Zn₂NaKP₂ [No. 164] by GGA-PBEsol -> bulk modulus B_0 44 GPa
Al₅In₂Sb₄As₃ [No. 160] by PET-OMAD-S+D3(BJ) (machine-learned potential) -> volume per atom 27.0 Å3/atom